Computed values

- V₂RhIr₅ [#123]: DFT (r2SCAN) formation enthalpy -0.52 eV atom⁻¹
- K₄TeO₅ [#136]: hybrid DFT (HSE06) formation enthalpy -1.43 eV atom⁻¹
- U₃Si₅ [#189], no spin: DFT (r2SCAN) formation enthalpy -0.21 eV atom⁻¹ [experimental value: U3Si5 (hexagonal, P6/mmm): formation enthalpy = -354 kJ/mol]
- CaReB₄ [#55]: DFT (r2SCAN) formation enthalpy -0.44 eV atom⁻¹